Computed values

orthorhombic KV$_2$SbO$_8$ in Pnma, #62 | r2SCAN | vibrational free energy (50 K): 72 meV/atom | vibrational free energy (100 K): 70 meV/atom | vibrational free energy (200 K): 59 meV/atom | vibrational free energy (298 K): 41 meV/atom | vibrational free energy (600 K): -50 meV/atom | vibrational free energy (1000 K): -224 meV/atom
triclinic CoMoO3(SeO3)·H2O in P-1 | r2SCAN+U | rms displacement at 298 K (H, a): 0.157 Å | rms displacement at 298 K (H, b): 0.171 Å | rms displacement at 298 K (H, c): 0.179 Å | rms displacement at 298 K (Se, a): 0.086 Å | rms displacement at 298 K (Se, b): 0.087 Å | rms displacement at 298 K (Se, c): 0.085 Å